θ-alumina, Mg atom occupying an Al lattice site neighboring a Mg atom occupying an Al lattice site, charge +1, spin 3/2, on the Al site with 4 O at a mean 1.77 Å and the Al site with 6 O at a mean 1.93 Å, about C1 symmetry, nucleus: O with 2 Al at 1.82 to 1.92 Å and 1 Mg at 1.93 Å, 3.1 Å from the atom with the most spin by PBEsol on HSE06 geometries -> ¹⁷O Fermi contact term -8.46 MHz, anisotropic part b of the ¹⁷O hyperfine interaction (A∥ = a$_{iso}$ + 2b) -24.4 MHz, ¹⁷O C$_Q$ -6.12 MHz, Voronoi spin population of the atom 0.469 electrons
ferroelectric orthorhombic hafnium oxide, Ti atom occupying a Hf lattice site neighboring a F atom occupying an O lattice site, charge +2, spin 1/2, on the O site with 3 Hf at a mean 2.10 Å, about C1 symmetry, nucleus: O with 3 Hf at 2.01 to 2.20 Å, 4.98 Å from the atom with the most spin by DD-PBE0 on HSE06 geometries (remark: the electron may be partly the host's own) -> ¹⁷O Fermi contact term -2.81 MHz, anisotropic part b of the ¹⁷O hyperfine interaction (A∥ = a$_{iso}$ + 2b) -2.90 MHz, ¹⁷O C$_Q$ 1.75 MHz, Voronoi spin population of the atom 0.016 electrons